Mo2Sb2O11 (R-3m, No. 166)
functional: r2SCAN+rVV10 shifted to the HSE06 gap
E_onset (direct absorption, α = 1/μm): 3.97 eV
calculated optical absorption onset relative to E_g: 0.12 eV
E_onset (direct absorption, α = 10/μm): 4.14 eV
absorption coefficient at 589 nm from direct transitions: 0.00 per μm
ideal solar cell efficiency for a 0.5 μm thick absorber with direct absorption only: 0.0 %

TlTmCdCl6 (P-31c)
functional: r2SCAN+rVV10 shifted to the HSE06 gap
remark: 4f levels left out
E_onset (direct absorption, α = 1/μm): 4.99 eV
calculated optical absorption onset relative to E_g: 0.27 eV
E_onset (direct absorption, α = 10/μm): 5.82 eV
absorption coefficient at 589 nm from direct transitions: 0.00 per μm
ideal solar cell efficiency for a 0.5 μm thick absorber with direct absorption only: 0.0 %

NaLiGeBr4 (Imma, No. 74)
functional: r2SCAN+rVV10 shifted to the HSE06 gap
E_onset (direct absorption, α = 1/μm): 3.78 eV
calculated optical absorption onset relative to E_g: 0.36 eV
E_onset (direct absorption, α = 10/μm): 4.14 eV
absorption coefficient at 589 nm from direct transitions: 0.00 per μm
ideal solar cell efficiency for a 0.5 μm thick absorber with direct absorption only: 0.3 %

HgCd2O2Cl2 (C2/m, No. 12)
functional: r2SCAN shifted to the HSE06 gap
E_onset (direct absorption, α = 1/μm): 3.53 eV
calculated optical absorption onset relative to E_g: 0.71 eV
E_onset (direct absorption, α = 10/μm): 4.45 eV
absorption coefficient at 589 nm from direct transitions: 0.00 per μm
ideal solar cell efficiency for a 0.5 μm thick absorber with direct absorption only: 1.4 %

C5HN7 (P2_1/c, No. 14)
functional: r2SCAN+rVV10 shifted to the HSE06 gap
E_onset (direct absorption, α = 1/μm): 3.70 eV
calculated optical absorption onset relative to E_g: 0.01 eV
E_onset (direct absorption, α = 10/μm): 3.85 eV
absorption coefficient at 589 nm from direct transitions: 0.00 per μm
ideal solar cell efficiency for a 0.5 μm thick absorber with direct absorption only: 0.6 %

K2Li3GaO4 (P2_1/c, No. 14)
functional: r2SCAN shifted to the HSE06 gap
E_onset (direct absorption, α = 1/μm): 5.42 eV
calculated optical absorption onset relative to E_g: 0.08 eV
E_onset (direct absorption, α = 10/μm): 6.02 eV
absorption coefficient at 589 nm from direct transitions: 0.00 per μm
ideal solar cell efficiency for a 0.5 μm thick absorber with direct absorption only: 0.0 %

Rb2ZnBr4 (Pnma)
functional: r2SCAN+rVV10 shifted to the HSE06 gap
E_onset (direct absorption, α = 1/μm): 5.05 eV
calculated optical absorption onset relative to E_g: 0.09 eV
E_onset (direct absorption, α = 10/μm): 5.75 eV
absorption coefficient at 589 nm from direct transitions: 0.00 per μm
ideal solar cell efficiency for a 0.5 μm thick absorber with direct absorption only: 0.0 %

Rb3Fe2Cl9 (P-3m1)
functional: r2SCAN+U+rVV10 shifted to the HSE06 gap
E_onset (direct absorption, α = 1/μm): 3.02 eV
calculated optical absorption onset relative to E_g: 0.01 eV
E_onset (direct absorption, α = 10/μm): 3.32 eV
absorption coefficient at 589 nm from direct transitions: 0.00 per μm
ideal solar cell efficiency for a 0.5 μm thick absorber with direct absorption only: 4.4 %

Ba2SiSe2S2 (P2_1/m, No. 11)
functional: r2SCAN+rVV10 shifted to the HSE06 gap
E_onset (direct absorption, α = 1/μm): 3.53 eV
calculated optical absorption onset relative to E_g: 0.13 eV
E_onset (direct absorption, α = 10/μm): 4.26 eV
absorption coefficient at 589 nm from direct transitions: 0.00 per μm
ideal solar cell efficiency for a 0.5 μm thick absorber with direct absorption only: 1.2 %

C12H9Cl2N5OZn2 (C2/c, No. 15)
functional: r2SCAN+rVV10 shifted to the HSE06 gap
E_onset (direct absorption, α = 1/μm): 4.29 eV
calculated optical absorption onset relative to E_g: 0.07 eV
E_onset (direct absorption, α = 10/μm): 4.67 eV
absorption coefficient at 589 nm from direct transitions: 0.00 per μm
ideal solar cell efficiency for a 0.5 μm thick absorber with direct absorption only: 0.0 %

Na3HF2 (Immm, No. 71)
functional: r2SCAN shifted to the HSE06 gap
E_onset (direct absorption, α = 1/μm): 6.86 eV
calculated optical absorption onset relative to E_g: 1.00 eV
E_onset (direct absorption, α = 10/μm): 6.99 eV
absorption coefficient at 589 nm from direct transitions: 0.00 per μm
ideal solar cell efficiency for a 0.5 μm thick absorber with direct absorption only: 0.0 %

LiYSeS (R3m, No. 160)
functional: r2SCAN shifted to the HSE06 gap
E_onset (direct absorption, α = 1/μm): 3.78 eV
calculated optical absorption onset relative to E_g: 1.12 eV
E_onset (direct absorption, α = 10/μm): 3.80 eV
absorption coefficient at 589 nm from direct transitions: 0.00 per μm
ideal solar cell efficiency for a 0.5 μm thick absorber with direct absorption only: 0.2 %